First-principles data

Crystal  Symmetry  Method  ΔE<sub>f</sub> [eV per atom]
TaZrS<sub>4</sub>  P2/m  PBE+D3(BJ)  -1.38
K2PbIF6  Fm-3m  r2SCAN meta-GGA  -2.06